rev-vdW-DF2 gives the reaction Ni(tmeda)Cl2* + Al(N(CH3)2)2* → Ni(tmeda)Cl* + Al(N(CH3)2)2Cl* on Al-terminated Ni2Al3(10-11) (tmeda: tetramethylethylenediamine) a transition-state Ni–Cl bond length for the bond being broken of 3.13 Å, a TS Cl···Al distance (bond formation) of 3.88 Å, a ν_imag of the transition state (magnitude, slab frozen) of 40 1/cm and an E_ZPE(TS) − E_ZPE(IS) of -0.04 eV.